DFT results

formula & system & method & remark & result \\
\hline
the reaction Ir(cod)(Cp)* → Ir(Cp)* + cod* on Ir(211) precovered with 7.7 O per nm² & 1.82 nm² cell, cod: 1,5-cyclooctadiene & harmonic transition-state theory on r2SCAN+rVV10//rev-vdW-DF2 & the same calculation in rev-vdW-DF2 missed its lab check on clean surfaces' barriers; may be too fast, as any rise to the separated fragments isn't counted & log10(k_f/s⁻¹) at 200 °C -3.8; log10(k_f/s⁻¹) at 300 °C -0.6; log10(k_f/s⁻¹) at 400 °C 1.6 \\
SiH₃CH₃(ads) → SiH₂CH₃(ads) + H(ads) on Me-amd-precovered (3.2 nm⁻²) Co/Si-terminated CoSi(100) & 1.56 nm² cell, Me-amd: N,N'-dimethylacetamidinate & harmonic transition-state theory on RPBE//rev-vdW-DF2 & it may split as it lands; the layer has a lower arrangement that the search missed; the reactant is unbound in this method, so this means little & log10(k_f/s⁻¹) at 200 °C 4.8; log10(k_f/s⁻¹) at 300 °C 6.2; log10(k_f/s⁻¹) at 400 °C 7.1 \\
bond scission SiH₃Cl* → SiH₂Cl* + H* on Ru/Si-terminated CsCl-structure RuSi(110) bearing 2.1 coadsorbed trimethylenemethane per nm² & 0.97 nm² cell, tmm: trimethylenemethane & harmonic transition-state theory on optB88-vdW//rev-vdW-DF2 & the same calculation in rev-vdW-DF2 missed its lab check on clean surfaces' barriers; it may split as it lands & log10(k_f/s⁻¹) at 200 °C 10.8; log10(k_f/s⁻¹) at 300 °C 11.3; log10(k_f/s⁻¹) at 400 °C 11.6 \\
the reaction Pt(CH3)(CO)* → Pt(CO)* + CH3* on Pt(111) & - & harmonic transition-state theory on RPBE//rev-vdW-DF2 & - & log10(k_f/s⁻¹) at 200 °C 6.2; log10(k_f/s⁻¹) at 300 °C 7.2; log10(k_f/s⁻¹) at 400 °C 8.0; log10 of the backward rate constant in site⁻¹ s⁻¹ at 300 °C and unit coverages 5.6 \\
reaction Co(CO)₃(NO)* → Co(CO)₂(NO)* + CO* on Si-terminated CoSi₂(111) precovered with 3.6 CO per nm² & cell cross-section 1.12 nm^2 & harmonic transition-state theory on RPBE//rev-vdW-DF2 & may be too fast, as any rise to the separated fragments isn't counted; the reactant is unbound in this method, so this means little & log10(k_f/s⁻¹) at 200 °C 8.4; log10(k_f/s⁻¹) at 300 °C 9.2; log10(k_f/s⁻¹) at 400 °C 9.8 \\
elementary step CHCNH* → CHCN* + H* on the Al/Cu-terminated η2-CuAl(001) surface, with cell axes ordered b < c < a & - & harmonic transition-state theory on optB88-vdW//rev-vdW-DF2 & the same calculation in rev-vdW-DF2 missed its lab check on barriers & log10(k_f/s⁻¹) at 200 °C 6.8; log10(k_f/s⁻¹) at 300 °C 7.8; log10(k_f/s⁻¹) at 400 °C 8.6; log10 of the backward rate constant in site⁻¹ s⁻¹ at 300 °C and unit coverages 2.5 \\
the reaction MoOCl4* → MoOCl3* + Cl* on Si-terminated tetragonal MoSi2(112) precovered with 3.2 N(CH3)2 per nm² & 1.24 nm² cell & harmonic transition-state theory on r2SCAN+rVV10//rev-vdW-DF2 & the same calculation in rev-vdW-DF2 missed its lab check on clean surfaces' barriers; the barrier may be too high, as the path starts above the reactants' lowest state; the surface itself rearranges; may be too fast, as any rise to the separated fragments isn't counted & log10(k_f/s⁻¹) at 200 °C 7.1; log10(k_f/s⁻¹) at 300 °C 7.9; log10(k_f/s⁻¹) at 400 °C 8.4; log10 of the reactive uptake coefficient at 300 °C, excluding site blocking by the layer 0.0 \\
reaction Cu(Me-amd)* → Cu* + Me-amd* on Al-terminated θ-CuAl2(001) precovered with 21.9 Cu per nm² & 1.46 nm² cell, Me-amd: N,N'-dimethylacetamidinate & harmonic transition-state theory on optB88-vdW//rev-vdW-DF2 & the same calculation in rev-vdW-DF2 missed its lab check on clean surfaces' barriers; the surface itself rearranges; the layer rearranges into a lower form than its reference; an adsorbed state may be short-lived; the layer has a lower arrangement that the search missed; the barrier may be too high, as the path starts above the reactants' lowest state; counts from the reactant's rearranged layer; the top may be too high, as its layer is in a higher form than the reactant's; the layer is metastable; may be too fast, as any rise to the separated fragments isn't counted & log10(k_f/s⁻¹) at 200 °C 4.5; log10(k_f/s⁻¹) at 300 °C 6.0; log10(k_f/s⁻¹) at 400 °C 7.0 \\
Al(C₂H₅)–Br bond-breaking step Al(C₂H₅)Br* → Al(C₂H₅)* + Br* on Al-terminated D023-ZrAl₃(110) & - & harmonic transition-state theory on optB88-vdW//rev-vdW-DF2 & the same calculation in rev-vdW-DF2 missed its lab check on barriers & log10(k_f/s⁻¹) at 200 °C 11.6; log10(k_f/s⁻¹) at 300 °C 11.8; log10(k_f/s⁻¹) at 400 °C 11.9; log10 of the backward rate constant in site⁻¹ s⁻¹ at 300 °C and unit coverages 11.3 \\
reaction Ni(Me-amd)2* → Ni(CH3NC(CH3)NCH2)(Me-amd)* + H* on Al/Ni-terminated NiAl(110) precovered with 11.0 H per nm² & 1.64 nm² cell, Me-amd: N,N'-dimethylacetamidinate & harmonic transition-state theory on RPBE//rev-vdW-DF2 & may be too fast, as any rise to the separated fragments isn't counted & log10(k_f/s⁻¹) at 200 °C -7.7; log10(k_f/s⁻¹) at 300 °C -4.2; log10(k_f/s⁻¹) at 400 °C -1.7; log10 of the reactive uptake coefficient at 300 °C, excluding site blocking by the layer -21.9 \\
*CHCHNH → *CHCHN + *H on Ni₂Al₃(10-11) (Al-terminated) & - & harmonic transition-state theory on rev-vdW-DF2 & this method missed its lab check on barriers & log10(k_f/s⁻¹) at 200 °C -2.6; log10(k_f/s⁻¹) at 300 °C 0.2; log10(k_f/s⁻¹) at 400 °C 2.1; log10 of the backward rate constant in site⁻¹ s⁻¹ at 300 °C and unit coverages -0.3 \\
reaction NiCp(NO)* → Ni(Cp)* + NO* on Ni-terminated δ-Ni2Si(100) (axes b < a < c) precovered with 13.4 Si per nm² & cell cross-section 1.05 nm^2 & harmonic transition-state theory on RPBE//rev-vdW-DF2 & an adsorbed state may be short-lived; may be too fast, as any rise to the separated fragments isn't counted & log10(k_f/s⁻¹) at 200 °C 6.8; log10(k_f/s⁻¹) at 300 °C 7.9; log10(k_f/s⁻¹) at 400 °C 8.7 \\
N(CH₃)₂* → CH₃NCH₂* + H* (MnP-type RhSi(011), b < a < c, Si-terminated, precovered with 12.6 Si nm⁻²) & cell cross-section 1.58 nm^2 & harmonic transition-state theory on optB88-vdW//rev-vdW-DF2 & the same calculation in rev-vdW-DF2 missed its lab check on clean surfaces' barriers; the surface itself rearranges; the search may have missed a lower arrangement of the layer; the barrier may be too low, as DFT didn't follow the whole path & log10(k_f/s⁻¹) at 200 °C 5.1; log10(k_f/s⁻¹) at 300 °C 6.6; log10(k_f/s⁻¹) at 400 °C 7.7; log10 of the backward rate constant in site⁻¹ s⁻¹ at 300 °C and unit coverages 3.9 \\
surface reaction CH₃C(CH)O_ads → CH₂C(CH)O_ads + H_ads on RuAl(110), Al/Ru termination & - & harmonic transition-state theory on r2SCAN+rVV10//rev-vdW-DF2 & the same calculation in rev-vdW-DF2 missed its lab check on barriers; the slab's lower magnetic state isn't used & log10(k_f/s⁻¹) at 200 °C 7.1; log10(k_f/s⁻¹) at 300 °C 8.1; log10(k_f/s⁻¹) at 400 °C 8.8; log10 of the backward rate constant in site⁻¹ s⁻¹ at 300 °C and unit coverages 6.3 \\
SiH₃N(CH₃)₂* dissociation into SiH₂N(CH₃)₂* and H* on Si-terminated NbSi₂(10-12) with 5.2 preadsorbed I atoms per nm² & cell cross-section 1.53 nm^2 & harmonic transition-state theory on rev-vdW-DF2 & this method missed its lab check on clean surfaces' barriers; an adsorbed state may be short-lived; the surface itself rearranges; the layer rearranges into a higher form than its reference, and a lower one may exist; no saddle, as the path falls straight to the products; may be too fast, as any rise to the separated fragments isn't counted & log10(k_f/s⁻¹) at 200 °C 11.6; log10(k_f/s⁻¹) at 300 °C 11.9; log10(k_f/s⁻¹) at 400 °C 12.0 \\
elementary step Hf(NH)Cl₂* + H* → Hf(NH)Cl* + HCl* on Hf/N-terminated HfN(100) & - & harmonic transition-state theory on RPBE//rev-vdW-DF2 & the path's real top is probably higher; a lower minimum lies just before the saddle; only an estimate, as no saddle converged; a reactant or product has no intact minimum & 200 °C forward rate constant per site at unit coverages, log10(k/s⁻¹) -15.9; 300 °C forward rate constant per site at unit coverages, log10(k/s⁻¹) -10.7; 400 °C forward rate constant per site at unit coverages, log10(k/s⁻¹) -7.1 \\